| compound | space group | functional | VRH shear modulus G [GPa] | E_Hill [GPa] | C11 [GPa] | C12 [GPa] | C13 [GPa] | C33 [GPa] |
|---|---|---|---|---|---|---|---|---|
| Hf2V2SiGe | I4mm | PET-OMat-S (machine-learned potential) | 77.29 | 199.3 | 205.1 | 162.2 | 95.70 | 305.3 |